Compound	Functional	Remark	Decadic logarithm of k∞ in s⁻¹ at a temperature of 200 °C	Decadic logarithm of k∞ in s⁻¹ at a temperature of 300 °C	Decadic logarithm of k∞ in s⁻¹ at a temperature of 400 °C
gas-phase reaction W(OEt)6 → W(OH)(OEt)5 + C2H4	transition-state theory on ωB97M-V//PBE0-D3(BJ)	not checked against measurements	-14.6	-9.6	-6.1
gas-phase reaction NbHCl4 → NbCl3 + HCl	transition-state theory on CCSD(T)//ωB97M-V	not checked against measurements; the products need a change of spin	-6.3	-2.8	-0.2
gas-phase reaction WO(NMe2)4 → W(O)H(NMe2)3 + MeN=CH2	transition-state theory on r2SCAN-D4//PBE0-D3(BJ)	not checked against measurements	-5.7	-2.5	-0.3
gas-phase reaction Te(OtBu)2 → Te(OH)(OtBu) + Me2C=CH2	transition-state theory on ωB97M-V//PBE0-D3(BJ)	not checked against measurements	-10.8	-6.4	-3.4
gas-phase reaction TiH(NEt2)3 → Ti(NEt2)2 + HNEt2	transition-state theory on ωB97M(2)//PBE0-D3(BJ)	not checked against measurements; the saddle lies below the separated products; the program warned about an electronic state; the products need a change of spin	-9.9	-5.8	-2.9
gas-phase reaction ZnMe(NiPr2) → ZnMe(NHiPr) + propene	transition-state theory on ωB97M-V//PBE0-D3(BJ)	not checked against measurements	-15.6	-10.6	-7.0
gas-phase reaction Ti(tBu)Cl3 → TiHCl3 + Me2C=CH2	transition-state theory on r2SCAN-D4//PBE0-D3(BJ)	not checked against measurements; the saddle lies below the separated products	-2.0	0.7	2.6
gas-phase reaction Sr(OiPr)2 → SrH(OiPr) + Me2CO	transition-state theory on PBE0-D3(BJ)//ωB97M-V	not checked against measurements; the saddle lies below the separated products	-3.9	0.2	3.1
gas-phase reaction MoO2HF → MoO2 + HF	transition-state theory on CCSD(T)//ωB97M-V	not checked against measurements; the saddle lies below the separated products; a large T1 diagnostic; the products need a change of spin	-16.7	-11.4	-7.6
the gas-phase reaction Al(OEt)3 → AlH(OEt)2 + MeCHO	transition-state theory on PBE0-D3(BJ)	not checked against measurements; the saddle lies below the separated products	-4.5	-1.3	1.0
gas-phase reaction Mo(OtBu)4 → Mo(OH)(OtBu)3 + Me2C=CH2	transition-state theory on ωB97M-V	not checked against measurements; the functionals disagree widely; a ground state's spin is unsure; the program warned about an electronic state; the products need a change of spin	-12.1	-7.6	-4.4
gas-phase reaction Ta(iBu)Cl4 → TaHCl4 + Me2C=CH2	transition-state theory on CCSD(T)//PBE0-D3(BJ)	not checked against measurements; the saddle lies below the separated products	3.0	4.8	6.0
the gas-phase reaction ReO3(OiPr) → ReO3(OH) + propene	transition-state theory on PBE0-D3(BJ)	not checked against measurements	-6.2	-2.6	-0.2
gas-phase reaction SiCl3(NEtMe) → SiCl3(NHMe) + C2H4	transition-state theory on PBE0-D3(BJ)	not checked against measurements	-19.7	-13.9	-9.7
gas-phase reaction AlH2(nPr) → AlH + C3H8	transition-state theory on r2SCAN-D4//PBE0-D3(BJ)	not checked against measurements	-11.8	-7.5	-4.5
the gas-phase reaction SbH2(SH) → SbH + H2S	transition-state theory on CCSD(T)//PBE0-D3(BJ)	not checked against measurements; the products need a change of spin	-5.4	-2.1	0.2
gas-phase reaction AlH2(OMe) → AlH3 + HCHO	transition-state theory on ωB97M(2)//PBE0-D3(BJ)	not checked against measurements; the saddle lies below the separated products	-7.5	-3.9	-1.3
gas-phase reaction Ta(NtBu)(NEt2)3 → Ta(NtBu)(NHEt)(NEt2)2 + C2H4	transition-state theory on ωB97M(2)//PBE0-D3(BJ)	not checked against measurements	-17.7	-12.3	-8.4
the gas-phase reaction SnH3(iPr) → SnH4 + propene	transition-state theory on CCSD(T)//PBE0-D3(BJ)	not checked against measurements	-25.4	-18.6	-13.8
gas-phase reaction SiH3(CH2tBu) → SiH2 + neopentane	transition-state theory on CCSD(T)//PBE0-D3(BJ)	not checked against measurements	-18.0	-12.4	-8.5
gas-phase reaction AsH2(OSiMe3) → AsH + SiMe3(OH)	transition-state theory on CCSD(T)//PBE0-D3(BJ)	not checked against measurements; the products need a change of spin	-10.6	-6.4	-3.4
gas-phase reaction Sn(NEt2)4 → Sn(NHEt)(NEt2)3 + C2H4	transition-state theory on PBE0-D3(BJ)	not checked against measurements	-14.8	-9.8	-6.4
gas-phase reaction ZnH(NHtBu) → Zn + tBuNH2	transition-state theory on CCSD(T)//PBE0-D3(BJ)	not checked against measurements	-14.5	-9.6	-6.2
the gas-phase reaction Sc(nPr)3 → ScH(nPr)2 + propene	transition-state theory on r2SCAN-D4//PBE0-D3(BJ)	not checked against measurements; the saddle lies below the separated products	5.3	6.7	7.7
gas-phase reaction In(OEt) → InH + MeCHO	transition-state theory on CCSD(T)//ωB97M-V	not checked against measurements; the saddle lies below the separated products	-1.5	1.2	3.1
gas-phase reaction Ti(NMe2)3(OMe) → TiH(NMe2)3 + HCHO	transition-state theory on CCSD(T)//PBE0-D3(BJ)	not checked against measurements; the saddle lies below the separated products	-15.1	-10.3	-6.8
gas-phase reaction SnH3(OMe) → SnH2 + MeOH	transition-state theory on ωB97M(2)//PBE0-D3(BJ)	not checked against measurements	-8.7	-4.8	-2.1
gas-phase reaction BCl2(NEt2) → BCl2(NHEt) + C2H4	transition-state theory on r2SCAN-D4//PBE0-D3(BJ)	not checked against measurements	-21.2	-14.9	-10.6
gas-phase reaction Ti(C5Me5)(OMe)3 → Ti(C5Me5)H(OMe)2 + HCHO	transition-state theory on ωB97M(2)//PBE0-D3(BJ)	not checked against measurements	-12.9	-8.4	-5.2
gas-phase reaction PbH2 → Pb + H2	transition-state theory on ωB97M-V//PBE0-D3(BJ)	not checked against measurements; the products need a change of spin	2.4	4.3	5.6
gas-phase reaction Zr(OiPr)4 → ZrH(OiPr)3 + Me2CO	transition-state theory on r2SCAN-D4//ωB97M-V	not checked against measurements; the saddle lies below the separated products	-7.5	-4.0	-1.5
gas-phase reaction GeCl3(NEtMe) → GeHCl3 + MeN=CHMe	transition-state theory on ωB97M-V//PBE0-D3(BJ)	not checked against measurements	-17.5	-12.1	-8.3